Computed values

formula  method  remark  log10 of an upper bound on the high-pressure rate constant in s⁻¹ at 200 °C  log10 of an upper bound on the high-pressure rate constant in s⁻¹ at 300 °C  log10 of an upper bound on the high-pressure rate constant in s⁻¹ at 400 °C
gas-phase reaction ZrCl3(OEt) → ZrCl3 + OEt  a collision-limit estimate on ωB97M(2)//PBE0-D3(BJ)  not checked against measurements  -35.1  -25.6  -18.9